Ru2Ge3 (Pbcn), electrons by HSE06 → Seebeck coefficient S at T = 600 K and doping concentration 1e+18 cm⁻³ -732 uV/K, Seebeck coefficient S at T = 600 K and doping concentration 1e+19 cm⁻³ -538 uV/K, Seebeck coefficient S at T = 600 K and doping concentration 1e+20 cm⁻³ -341 uV/K, Seebeck coefficient S at T = 600 K and doping concentration 1e+21 cm⁻³ -157 uV/K
chalcopyrite AlCuS₂ (I4̄2d), geometry optimized with r2SCAN by G₀W₀@r2SCAN, plus r2SCAN's shift by spin-orbit coupling → theoretical min. direct gap 3.31 eV [expt.: band gap 3.5 eV (chalcopyrite)]
ThP7 (P212121) by r²SCAN → energy above the ground-state hull 29 meV/atom
AuAg₄F₅ (Immm), 197Au nuclear gamma resonance (NGR) spectrum by r²SCAN → gold quadrupole splitting Δ 1.24 mm/s, main component Vzz of the EFG tensor at Au 11.7 ×10²¹ V/m², quadrupole asymmetry parameter for gold 0.15
Ti₂ZrPb₃O₉ (Pmm2), europium atom occupying a lead lattice site, 1a site (0, 0, 0), most favorable growth conditions for the defect by r2SCAN with HSE06 band edges → formation energy for EF in the middle of the band gap 0.21 eV
AlPdBa (P2₁3) by r²SCAN → lowest plasmon frequency 8.61 eV
Al₂CuSi₂O₇F₂ (Pnma), neutral vacancy on the silicon sublattice, Si-rich by r²SCAN → unrelaxed E_form 15.47 eV
ordered Mg₀.₅Cd₀.₅O (Cm) by r²SCAN → one-dimensional rms displacement of Mg atoms at 0 K 0.051 angstrom, one-dimensional rms displacement of Cd atoms at 0 K 0.041 angstrom, one-dimensional rms displacement of O atoms at 0 K 0.056 angstrom
In₂Rh₄CrSc (P4/mmm) by r2SCAN + spin-orbit coupling → orbital moment of Cr for c-axis magnetisation 0.031 μ_B, chromium orbital moment m_orb for S ∥ a 0.022 μ_B
BaAl2P2 (P21/c) by r2SCAN + spin-orbit coupling (remark: The undoped crystal's own electrons and holes change the coefficient by 10 μV/K or more up to 10¹⁸ per cm³ at 900 K, and the second set's often at heavier doping and lower temperature too. Those values hang on the gap, and on giving electrons and holes the same relaxation time. r2SCAN usually makes a gap too narrow. HSE06 gives these bands a gap of 1.56 eV) → Seebeck coefficient along the most conductive principal axis at 600 K without doping 10 uV/K, Seebeck coefficient along the most conductive principal axis at 900 K without doping 12 uV/K
Sc3Ir2Ga (P4/mmm), 193Ir Mössbauer spectrum by r²SCAN → iridium quadrupole splitting Δ -0.55 mm/s, main component Vzz of the EFG tensor at Ir -3.59 ×10²¹ V/m², quadrupole asymmetry parameter for iridium 0.00
CuPt-ordered Ga₀.₅Al₀.₅As, manganese atom occupying a gallium lattice site, in the growth limit that most favours this defect by r2SCAN with HSE06 band edges (remark: further charges may be stable) → formation energy for EF in the middle of the band gap 0.69 eV
PdK₂S₂ (Immm), hole-type charge carriers by HSE06 + spin-orbit coupling → Seebeck coefficient S at T = 300 K and doping concentration 1e+18 cm⁻³ 714 uV/K, Seebeck coefficient S at T = 300 K and doping concentration 1e+19 cm⁻³ 516 uV/K, Seebeck coefficient S at T = 300 K and doping concentration 1e+20 cm⁻³ 319 uV/K, Seebeck coefficient S at T = 300 K and doping concentration 1e+21 cm⁻³ 135 uV/K
Sc3FeAu2 (P4/mmm) by r2SCAN + spin-orbit coupling → MCA constant 0.36 MJ/m³, magnetic anisotropy ΔE 0.25 meV per magnetic atom
CsMgPuTe3 (Cmcm) by r2SCAN+rVV10 shifted to the HSE06 gap → a-axis refractive index at 589 nm 3.01, refractive index nb at 589 nm 2.40, refractive index along the c axis at 589 nm 2.61
BaCuAuSn2 (I-4m2) by r²SCAN → main component Vzz of the EFG tensor at Au -2.37 ×10²¹ V/m², quadrupole asymmetry parameter for gold 0.00, modulus of the gold nuclear quadrupole coupling e²Qq/h 31.3 MHz, highest nuclear quadrupole resonance frequency of gold 15.7 MHz
CrH₂F₂ (C2/m) by r2SCAN + spin-orbit coupling → Cr orbital moment for magnetization along [1 0 0.92] -0.010 μ_B
ZnO (P63mc), interstitial H, in the growth that favours it most by r2SCAN with HSE06 band edges → ΔEf(q = +1) with the Fermi energy at the VBM -0.76 eV
CoAuS2 (R-3m) by HSE06 + spin-orbit coupling → intrinsic a-axis thermopower at 600 K -112 uV/K, thermopower S (undoped, c direction, 900 K) -184 uV/K
amorphous Sb10Se90 by r2SCAN with HSE06's shift → theoretical Tauc optical gap 1.482 eV, refractive index (1550 nm) 2.724
AuPd₃Mg₂ (Cmmm) by r²SCAN → main component Vzz of the EFG tensor at Au 9.98 ×10²¹ V/m², quadrupole asymmetry parameter for gold 0.48
Zr2RuAl3 (P63/mmc) by r²SCAN → spin wave stiffness D 495 meV Å², A_exch 1.0 pJ/m
Mo₂Ag₂O₇ (P1̄), carbon atom occupying an oxygen lattice site, site multiplicity 2, Wyckoff letter i, coordinates 0.14, 0.75, 0.84 by r2SCAN with HSE06 band edges → E_ZPL (hole capture, initial charge +3) 1.55 eV, reorganisation energy λ for hole capture by a centre of charge +3 0.69 eV, mean phonon energy ħω for hole capture at q = +3 51 meV, classical barrier ΔEb for non-radiative hole capture in the +3 charge state 0.26 eV, peak photon energy emitted if hole capture by the +3 charge state is radiative 0.85 eV, FWHM at 300 K of the luminescence from hole capture by a centre of charge +3 0.51 eV
RuBaO₄F (P1̄) by HSE06 → theoretical min. direct gap 1.87 eV
CoNi₂Si (P4/mmm) by r2SCAN + spin-orbit coupling → MCA constant 0.48 MJ/m³, magnetic anisotropy ΔE 0.13 meV per magnetic atom
TiBr₂ (P3̄m1) by r2SCAN + spin-orbit coupling → Ti orbital moment for magnetization along [0.50 1 −0.24] -0.022 μ_B
GdYCr2O8 (I-4m2) by r2SCAN+U shifted to the HSE06 gap → ordinary refractive index at 589 nm 2.42, refractive index along the c axis at 589 nm 2.47
Au₂Eu (Imma), 197Au nuclear gamma resonance (NGR) spectrum by r²SCAN → gold quadrupole splitting Δ 2.18 mm/s, main component Vzz of the EFG tensor at Au 20.5 ×10²¹ V/m², quadrupole asymmetry parameter for gold 0.15
LaHfTaO6 (P-31c), electrons by HSE06 + spin-orbit coupling → Seebeck coefficient S at T = 600 K and doping concentration 1e+18 cm⁻³ -802 uV/K, Seebeck coefficient S at T = 600 K and doping concentration 1e+19 cm⁻³ -604 uV/K, Seebeck coefficient S at T = 600 K and doping concentration 1e+20 cm⁻³ -406 uV/K, Seebeck coefficient S at T = 600 K and doping concentration 1e+21 cm⁻³ -210 uV/K
tetragonal chalcocite (Cu₂S) by HSE06 + spin-orbit coupling → Seebeck coefficient S of the undoped material at 900 K -757 uV/K
Zr3FeN (Cmcm) by r2SCAN + spin-orbit coupling → magnetic anisotropy ΔE 0.29 meV per magnetic atom
KAg2IrCl6 (R-3) by r2SCAN+rVV10 → main component Vzz of the EFG tensor at Ir 0.43 ×10²¹ V/m², quadrupole asymmetry parameter for iridium 0.00, modulus of the iridium nuclear quadrupole coupling e²Qq/h 8.43 MHz, highest nuclear quadrupole resonance frequency of iridium 4.21 MHz